Calculations on an N vacancy near the interface of Si3N4 on the polar faces of Al0.25Ga0.75N (3.7 Å into the amorphous Si3N4 from interface 2, the N face, (000-1), of Al0.25Ga0.75N against Si3N4, at a site bonded to 3 Si) with HISS (remark: one site in one model; includes a wider rearrangement of the stack; the carrier is trapped on other atoms nearby; the defect moves or rebonds away from this site; not converged with the cell's size; the same calculation in HSE06 missed its lab check) yield a Fermi level position above the Al₀.₂₅Ga₀.₇₅N VBM where the stable charge state changes between +3 and 0 of 2.02 eV.
With r2SCAN+rVV10, we obtain for the reaction O-Hf(NEtMe)3* + MeNH2 → O-Hf(NHMe)(NEtMe)2* + HNEtMe (co-reactant's ligand exchange; following O-H* + Hf(NEtMe)4 → O-Hf(NEtMe)3* + HNEtMe; the grafted Hf is bonded to one O and one OH of the surface) on α-cristobalite SiO₂(101) with 4.9 single Si-OH groups per nm² (surface cell area 1.63 nm²) a transition-state interatomic distance of the H–N bond made in the reaction of 1.31 Å, a transition-state interatomic distance of the Hf–N bond made in the reaction of 2.29 Å, a transition-state interatomic distance of the N–H bond broken in the reaction of 1.28 Å, a transition-state interatomic distance of the Hf–N bond broken in the reaction of 2.25 Å and a lower bound on the imaginary frequency of the transition state of 1165 1/cm.
Calculations on an O atom (bonded to 2 Hf at 1.97 to 2.64 Å and 1 Zr at 2.03 Å; 2.7 Å from the defect's centre; 3.1 Å into the orthorhombic Hf0.5Zr0.5O2 from the interface) at an O vacancy (charge 0; 5.7 Å into the orthorhombic Hf0.5Zr0.5O2 from the interface) in a stack of orthorhombic Hf0.5Zr0.5O2(100) on amorphous SiO2 with r2SCAN ΔSCF on HSE06 geometries (remark: atoms' shifts narrowly missed their lab check; one small model of the interface; the alloy is an ordered stand-in) yield a XPS binding-energy shift of O 1s from the same atom's defect-free value of -0.05 eV.
Calculations on an O atom (bonded to 2 In and 2 Ga; 3.22 Å from the defect) at an O vacancy (charge 0; the missing O was bonded to 2 In and 1 Ga; nearest metals Ga at 1.4 Å, In at 1.8 Å, In at 2.3 Å, Zn at 2.7 Å and Zn at 3.4 Å) in amorphous In-Ga-Zn oxide (In:Ga:Zn = 4:2:3) with HSE06 on r2SCAN geometries (remark: such values missed their lab check; a learned potential made the glass) yield a ¹⁷O quadrupole coupling C_Q (eQV_zz/h) of 4.40 MHz.
With LAK on r2SCAN geometries, we obtain for an In atom (bonded to 5 O; 2.79 Å from the defect) at an O vacancy holding one H (charge -1; as H on metal; the missing O was bonded to 3 In; nearest metals Ga at 1.6 Å, In at 2.1 Å, In at 2.1 Å, In at 2.2 Å and In at 3.9 Å) in amorphous oxide with a metal composition of In:Ga:Zn = 10:1:1 (remark: such values missed their lab check, which had only other elements; a learned potential made the glass; it may ionize in a larger cell; metals trap two of the electrons, and in HSE06 such forms are almost never as stable as charge +1) a C_Q(¹¹⁵In) of -173 MHz.
Calculations on beta-MoNi₄ (r2SCAN-relaxed structure) with PBEsol + Boltzmann transport with a constant relaxation time (remark: the same calculation in r2SCAN missed its lab check on Hall coefficients for a constant mean free path) yield a low-field Hall coefficient R0 for H ∥ a at T = 295 K of 3.06 ×10⁻¹⁰ m³/C, an ordinary Hall coefficient R0 in the low-field limit (T = 295 K, H ∥ c, negative for electrons) of 0.623 ×10⁻¹⁰ m³/C and a direction-averaged ordinary low-field Hall coefficient RH at 295 K (negative for electrons) of 2.25 ×10⁻¹⁰ m³/C.
With B3LYP-D4/C-PCM with no outer waters, we obtain for aqueous [Cu(OH)2]⁻ (linear, singlet) a max. harmonic vib. freq. of 3794 1/cm.
Calculations on the gas-phase dissociation Hf(NMe2) → Hf + NMe2 with r2SCAN-D4//ωB97X-D3(BJ) (remark: not checked against measurements; an atom's spin-orbit lowering may be too small) yield a BDE at 0 K of 3.84 eV.